Q: What does HSE06 at r2SCAN's lattice give for the P_Si–F_O pair in sinoite (disilicon dinitride oxide) (q = -2, point group C1)?
A: The F–Si bond length at the defect is 1.575 Å.

Task: estimate the DFT (r2SCAN) result for the Sc_Si–F_C pair in 4H-silicon carbide (4H host, C1-symmetric defect of net charge -1).
Answer: F–Si bond length at the defect 1.608 Å and net integrated spin magnetization 1 Bohr magnetons